tetragonal YTiO (P4/nmm); MACE-MPA-0 (machine-learned potential); softest optical mode frequency at q = 0 (negative if unstable): 115.6 1/cm
trigonal Al4NAs2P (P3m1); HSE; softest optical mode frequency at q = 0 (negative if unstable): 58.21 1/cm